Task: estimate the r2SCAN result for Si5C7 in #1.
Answer: density 3.348 g/cm³, mean distance to the nearest neighbour 1.733 Å, lattice constant a 4.602 Å, lattice constant b 4.668 Å, lattice constant c 5.183 Å and mean distance from Si to its 4 nearest neighbours 2.012 Å

Q: What does PBE+D3(BJ) give for InGaSeTe in R3m (under -1.5% of biaxial strain in the (0001) plane (on the ordered crystal's own axes))?
A: The lattice constant a is 3.999 Å and the lattice constant c is 25.04 Å.

Q: What does HSE06@PBE give for a neutral native Si interstitial in GeSi3O8 in #5 (periodic cell with 24 atoms)?
A: The computed widest gap near the Fermi level is 3.700 eV and the computed gap between filled and empty levels is 3.700 eV.

Task: estimate the PBE result for a neutral W vacancy (next to 3 Ge and 7 Si) in W3GeSi5 in #42 (27-atom host supercell, chemical potentials taken from the elemental phases).
Answer: formation energy 2.48 eV

Q: What does PBEsol give for alpha-Ta2C in P-3m1?
A: The density of states within about 0.2 eV of the Fermi level is 0.238 states/eV per atom and the mean Fermi velocity is 4.456 10⁵ m/s.

Task: estimate the MACE-MPA-0 (machine-learned potential) result for TlGaSeTe in #69.
Answer: volume 30.7 Å³/atom

Q: What does PET-OMat-S (machine-learned potential) give for Al at the B position in lanthanum hexaboride (LaB6) in #221 (on 1 of 24 sublattice sites)?
A: The substitution energy is 3.55 eV.

Task: estimate the PBEsol result for Nb substituting for Ta in TaMo in Pm-3m (1 in 16).
Answer: lattice constant a 3.197 Å, mean distance from the doped site to its 8 nearest neighbours 2.765 Å and change in volume per atom 0.006 %

Task: estimate the PBEsol result for Hg at the In position (site 1 of 2) in In2Ga2AlAs5 in #8 (on 1 of 6 sublattice sites).
Answer: substitution energy 1.01 eV

Task: estimate the PBEsol result for neutral Li in an interstitial position in GeSi5N8 in #6 (periodic cell with 28 atoms).
Answer: computed widest gap near the Fermi level 3.872 eV and computed gap between filled and empty levels 0.000 eV

Q: What does optB88-vdW give for the (11-20) face of barium silicide (BaSi2) in #191 (10.2-Å-thick slab)?
A: The density of states within about 0.2 eV of the Fermi level is 0.317 states/eV per atom.

Q: What does RPBE give for the (11-20) face of sodium ferrite (NaFeO2) in #166 (4.3-Å-thick slab)?
A: The net magnetic moment is 0.75 μB/atom.

Q: What does r2SCAN+D3(BJ) give for Sb2SSeTe in #160?
A: The formation energy is -0.19 eV/atom.

Task: estimate the MACE-MPA-0 (machine-learned potential) result for IrRu3Se8 in R-3.
Answer: bulk modulus 173 GPa

Q: What does RPBE give for MoGaAs in I4mm?
A: The density of states within about 0.2 eV of the Fermi level is 0.217 states/eV per atom and the mean Fermi velocity is 3.580 10⁵ m/s.

Q: What does vdW-DF-C09 give for P substituting for Se in Pb3SSe2 in I4/mmm (1 in 10) (remark: doubtful: it includes the strain energy of another functional's geometry)?
A: The substitution energy is 1.92 eV.